Computed values

bare Co(0001), surface Co atom (bonded to 9 Co, and to I of the adsorbate; 0.1 Å above the adsorbate-free surface's top heavy atom; one of 2 alike) beside intact adsorbed EtI, coverage 1.19 per nm² by r²SCAN on r²SCAN+rVV10 geometries (remark: at best metastable, as a reacted form is lower) => atoms-in-molecules (AIM) charge on Co in the ground state 0.00 e, Bader charge on core-ionised Co, counting the hole's positive charge -0.09 e, Co local magnetic moment (spin part, ground state) 1.75 μB, Co atomic spin moment (core-hole state) 0.46 μB
exit-channel complex of the gas-phase Rh(CH3)F5 + Al(CH3)3 → Rh(CH3)2F4 + Al(CH3)2F ligand exchange, quartet by PBE0-D3(BJ)//ωB97X-D3(BJ) (remark: not checked against measurements; a species has a lower, rearranged form; a species is a high-lying quartet, not what would really form) => enthalpy relative to the separated reactants at 298 K -548.1 kJ mol⁻¹
the reaction CH3OH* → CH3O* + H* on Mo(110) precovered with 8.0 O per nm², 1.12 nm² cell by RPBE//rev-vdW-DF2 (remark: not checked against measurements) => energy change of the surface reaction, each species adsorbed on its own -0.96 eV
gaseous Sn(NCO)4, name: tetrakis(isocyanato)tin by G0W0@ωB97X-D3(BJ)//ωB97X-D3(BJ) (remark: not checked against measurements) => electron binding energy of occupied level 8, numbered downward from the highest with degenerate levels taken together 18.4 eV, electron binding energy of occupied level 9, numbered downward from the highest with degenerate levels taken together 18.5 eV, electron binding energy of occupied level 10, numbered downward from the highest with degenerate levels taken together 21.3 eV, electron binding energy of occupied level 11, numbered downward from the highest with degenerate levels taken together 29.5 eV, electron binding energy of occupied level 12, numbered downward from the highest with degenerate levels taken together 34.6 eV
a-InZnO (In:Zn = 1:5), O atom (neighbours Zn at 1.98 Å (which has 4 O), Zn at 1.98 Å (4 O), In at 2.18 Å (6 O), In at 2.18 Å (6 O)), defect-free, quenched sample 3 by LAK ΔSCF on r²SCAN geometries (remark: not checked against measurements; a learned potential made the glass) => O 1s XPS binding energy shift vs. the mean over O atoms in the defect-free film 0.03 eV
HBr/hexagonal La2O3(0001) at 11.6 HBr nm⁻², from the clean surface, 1.20 nm² cell by rev-vdW-DF2//r²SCAN+rVV10 (remark: a rebuilt layer, which a real surface needn't reach) => surface-modification-induced change in vacuum level relative to the electrostatic potential at the slab center 1.89 eV
baddeleyite-type hafnium(IV) oxide, Si_Hf–Li_i complex, charge 0, spin 1/2, about C1 symmetry, nucleus: Li with 5 O at 1.90 to 2.21 Å, 1 Si at 2.36 Å and 4 Hf at 2.63 to 2.80 Å, part of the defect, 2.36 Å from the atom with the most spin by DD-PBE0 on HSE06 geometries (remark: this charge is never the stable one) => a_iso(⁷Li) 28.4 MHz, axial component b of the ⁷Li hyperfine tensor (A∥ = A_iso + 2b) 5.46 MHz, quadrupole coupling constant χ(⁷Li) -0.10 MHz, local spin population from Voronoi analysis 0.119 electrons
tetragonal ordered Ga0.5Al0.5Sb [P-4m2], B_Sb, an ordered alloy by r²SCAN+rVV10 => Bader charge on B for defect charge state q = -2 -1.74 e
free pair of neutral technetium and rhenium atoms, lowest electronic state found, relative to the separate atoms by scalar-relativistic Hartree-Fock (remark: not checked against measurements; lacks spin-orbit coupling, which matters here) => interatomic potential energy U(r) at r = 1.8 Å 6.851 eV, interatomic potential energy U(r) at r = 2 Å 4.063 eV
cubic ordered ZnSe0.25S0.75 [P-43m], As_S, an ordered alloy by HSE (remark: a charge may not be stable; the host's gap may be too narrow; not checked against measurements) => (2+/+) level relative to the valence band maximum 0.06 eV, (2+/+) level's depth below the conduction band minimum 2.97 eV
transition state for conversion of CrO2Cl2 and N2H4 into CrO2(NH2NH)Cl and HCl by homogeneous vapor-phase protonolysis, singlet path by ωB97X-D3(BJ) => bond-forming H···Cl distance 1.96 angstrom, forming-bond H-Cl Mayer BO 0.26
bare a-InGaZnO4, one impact of a neutral 25 eV Ar atom, incident along the normal, on a line that passes 1.57 Å from Ga 1.9 Å below the top and 1.76 Å from O 2.2 Å below the top, slab at 0 K, depths below the host's highest atom, negative above it by r²SCAN molecular dynamics (remark: one trajectory, not a mean; a learned potential made the glass) => slab KE at t = 31.7 fs 1.10 eV, slab KE at t = 38.5 fs 2.01 eV, slab KE at t = 60.5 fs 5.63 eV, slab KE at t = 100.4 fs 8.11 eV, slab KE at t = 155.4 fs 8.86 eV, slab KE at t = 255.9 fs 8.09 eV
the reaction Al(CH3CH(CH2)CH3)2Cl* → Al(CH3CH(CH2)CH3)Cl* + CH3CH(CH2)CH3* on Al/Ru-terminated RuAl(110) by rev-vdW-DF2 (remark: this method puts whole depositions too far uphill) => energy change of the surface reaction, each species adsorbed on its own -0.25 eV
adsorbate-free Au(111) surface, ordered monolayer of the phosphonic acid C11H26NO3P (R-PO(OH)2 → RPO3H* + ½ H2, R = 11-aminoundecyl), 3.43 molecules per nm², 1 per cell by rev-vdW-DF2 (remark: without the herringbone reconstruction) => number of gauche dihedrals in the tail chains 0 per cell, mean molecule–substrate bond count 2 per molecule, mean d(O_mol–Au_surf) 2.29 angstrom
gas-phase protolysis Ti(N(CH3)2)3Cp + CH3OH → Ti(N(CH3)2)3(CH3O) + CpH by transition-state theory with Eckart tunneling on PW6B95-D3(BJ)//ωB97X-D3(BJ) (remark: the same calculation in ωB97M-V missed its lab check on rates; part of the path wasn't followed, so the barrier may be higher) => log10(k∞/cm³ molecule⁻¹ s⁻¹) at 100 °C -24.8, log10(k∞/cm³ molecule⁻¹ s⁻¹) at 200 °C -22.8, log10(k∞/cm³ molecule⁻¹ s⁻¹) at 300 °C -21.4, log10(k∞/cm³ molecule⁻¹ s⁻¹) at 400 °C -20.4
Ni(CH2CHCH2)2 adsorbed on Ni-terminated δ-Ni2Si(100) (axes b < a < c) precovered with 7.6 H per nm², 1.05 nm² cell by RPBE//rev-vdW-DF2 (remark: the same calculation in rev-vdW-DF2 missed its lab check on clean surfaces) => chemisorption or physisorption energy (negative if bound) -0.70 eV
hexagonal rhenium [P63/mmc], Sn diffusion via vacancies, on Re's site, paired with a vacancy of Re by optB86b-vdW on r²SCAN geometries (remark: not checked against measurements) => barrier to migration parallel to the (001) plane 1.96 eV, upper bound on the 3D migration barrier 2.02 eV, energy of the highest solute–vacancy exchange transition state above the lowest-energy solute–vacancy pair 0.99 eV, solute–vacancy binding energy (positive = attractive) 0.56 eV
cubic aluminium arsenide, C_As–Te_As complex, charge 0, atom: Te with 4 Al at 2.67 to 2.77 Å, part of the defect by PBEsol ΔSCF on r²SCAN geometries (remark: such values missed their lab check, which had only other elements; one k-point can split like atoms by about 0.3 eV) => Te 3d BE shift referenced to the tellurium-on-arsenic defect with charge +1 -0.36 eV
copper [Fm-3m], ordered alloy formed by replacing 1 out of every 16 Cu atoms with Ru, neutral Cu15Ru cell of symmetry Im-3m by RPBE => lattice constant a_avg expressed for the parent unit cell 3.687 angstrom
gas-phase reaction Co(Me-amd)2 → Co(Me-amd) + Me-amd, Me-amd: N,N'-dimethylacetamidinate by a collision-limit estimate on ωB97M-V//PBE0-D3(BJ) with Lindemann falloff (remark: not checked against measurements; a ground state's spin is unsure) => log₁₀ kub (s⁻¹), upper bound at T = 300 °C and p(N2) = 100 Pa -16.0
bare ruthenium (0001) substrate, band of the skeletal bend at Ti bonded to three N and three Ru (one mode per cell) at the reacting site after the step Ti(NMe2)4 → Ti(NMe2)3* + NMe2*, 1.0 nm² cell by r²SCAN+rVV10 (remark: such values missed their lab check in r2SCAN+rVV10; the product may have lower forms) => wave number (harmonic) 324 cm^-1, harmonic frequency with H replaced by D 298 cm^-1
Ge(100)-(2×1):H with H–Ge–Ge–H dimers, Ga atom (in C2H6Ga; bonded to 2 C, and to Ge of the surface) of reacted GaMe3 (split into C2H6Ga (on Ge) and CH3 (on Ge)), coverage 0.78 per nm² by PBEsol ΔSCF on r²SCAN+rVV10 geometries (remark: its lab check passed, but had no case like this; its calibration, in a metal, may not carry over; other products may be lower) => Ga 2p3/2 binding energy (referenced to the vacuum level of the adsorbate-free surface, calibrated to one measured line) 1121.76 eV
tetragonal (P42/nmc) Hf0.5Zr0.5O2 with Ce on 12.5% of the cation sites, clamped to the polar phase's (111) plane at +2% biaxial strain, in its own lowest orientation, one quasi-random Hf14Zr14Ce4O64 cell by GGA-PBEsol (remark: the same calculation in r2SCAN+rVV10 missed its lab check; the tetragonal cell is distorted, and is tetragonal only on average) => energy above the polar Pca2_1 film 5.4 meV per formula unit
interstitial C near the interface of nitrided SiO2 on the polar faces of 4H-SiC, 1.2 Å into the amorphous SiO2 from interface 1, the Si face, (0001), of 4H-SiC against nitrided SiO2, bonded to 1 C + 1 H at charge +2, bonded to 1 C + 1 H + 2 Si at charge -2, Fermi level at the VBM of 4H-SiC, against graphite by HSE (remark: one site in one model; the defect moves or rebonds away from this site; not converged with the cell's size; not checked against measurements) => formation energy (q = +2) -0.89 eV